Calculated properties

Crystal, Space group, Case, Method, Remark, Result, lab value
Y₂Zn₂Ga₃, No. 63, -, r2SCAN, -, calculated band-gap energy 0.0 eV, -
Bi2MgO6, P42/mnm, -, r2SCAN+rVV10, -, calculated band-gap energy 0.1 eV, optical gap = 1.61 eV (diffuse reflectance)
MnCoB₃, No. 63, (1 3 1) surface, r2SCAN, -, non-dissociative H₂ adsorption energy with the r2SCAN functional -0.39 eV, -
MnPd3Ge2, P-62m, -, r2SCAN, -, formation energy per atom -0.5 eV/atom, -
OsAl, No. 221, (2 2 1) surface, r2SCAN, -, electron work function 4.9 eV, -
Nb₃Mo₁₃, No. 221, -, "r2SCAN, from the Fermi surface", -, average plasma frequency ωp 6.79 eV, -
Sr3Al2O6, I4/mmm, -, HSE06, -, calculated minimum vertical gap between the valence and conduction bands 3.86 eV, Sr3Al2O6 (Pa-3): band gap = 6.3 eV
TaRu₄Ga₃, No. 139, -, r2SCAN, -, magnetization M 0.0 μB/atom, -
Sc₁₆Ge₁₅NbO₅₆, No. 166, -, r2SCAN, the magnetic order is undecided, maximum local moment m_max 0.42 μ_B; spontaneous magnetization 0.01 T, -
potassium trifluoromethoxide, No. 14, -, DD-RSH-CAM, -, calculated Eg^dir − Eg (DD-RSH-CAM) 0.00 eV, -
Ti₂Si₃, No. 69, -, PBEsol, -, G-modulus 105 GPa; elastic modulus 252 GPa, -
ScSbS3, R-3m, -, r2SCAN+D4, -, magnetization M 0.0 μB/atom, -